First-principles data

mBEEF predicts that iron incorporated on the manganese sublattice in A-site-ordered perovskite CaCu3Mn4O12 (12.5% Fe doping) (remark: doubtful: the run may have ended in a false, metastable or unconverged electronic or spin state) has a cell spin magnetic moment of 27 μ_B and a max. atomic spin moment m_s of 2.890 μ_B. LDA predicts that Al2SiZr in I4/mmm, tetragonal (remark: doubtful: it includes the strain energy of another functional's geometry) has a formation energy per atom of -0.52 eV atom⁻¹. HSE06 predicts that the (110) facet of CuIrRu in P4/nmm, tetragonal (thickness t = 7.6 Å) has a calculated E_gap of 0.00 eV. PET-OMAD-S (machine-learned potential) predicts that a neutral Ti-on-W antisite (site 1 of 3) in TiTa6W5 in Immm (24-atom cell, from the pure elements) has an E_form of 0.31 eV.